First-principles data

[HSE06] Nb2WSi3Ge3 (C2): bulk modulus K = 191 GPa
[SOGGA] TiSi3O8 (P3), neutral O vacancy (site 1 of 4), 36-atom cell, from the pure elements (remark: doubtful: it includes the strain energy of another functional's geometry): formation energy = 5.42 eV